Calculated properties

When gaseous Si(vinyl)F2 (name: difluoro(vinyl)silicon) is calculated with binary-encounter-Bethe (BEB) theory on G0W0 levels//ωB97X-D3(BJ) (remark: not checked against measurements), the total electron-impact ionization cross section at 70 eV is 9.63 Å², the total electron-impact ionization cross section at 100 eV is 9.70 Å², the total electron-impact ionization cross section at 200 eV is 8.12 Å², the total electron-impact ionization cross section at 500 eV is 4.99 Å² and the total electron-impact ionization cross section at 1000 eV is 3.09 Å².